Computed values

We ran r²SCAN+rVV10 on the reaction N (adatom) + As (top layer) → N (top layer) + As (adatom) (incorporation of an adatom) on clean Si(001)-2×1, with its top layer of As (2.36 nm² cell) and found that its mean N–host bond length (N as an adatom) is 1.81 Å and its average N–substrate bond length for N incorporated in the top layer is 1.83 Å.
When a neutral N atom on C's site in H-covered diamond (110) surface (1.07 nm² cell) is calculated with r²SCAN+rVV10 (remark: a carrier lies partly on the slab's underside; the deep dopant isn't neutral, so it depends on that reference), the ⟨d(N–host)⟩, top layer, site's H removed is 1.48 Å.